Formula; Space group; System; Functional; Remark; Result
monoclinic HPbSeCl; C2/m, monoclinic; +3% biaxial strain in the (001) plane; r2SCAN+rVV10; -; "longest distance from Pb to its first shell of neighbours 2.923 Å; strain normal to the (001) plane -4.344 %"
B2PAs; P-4m2; at 12 GPa; SOGGA11; doubtful; "mean electronic relative permittivity 9.932; long-wavelength refractive index (mean over directions) 3.152"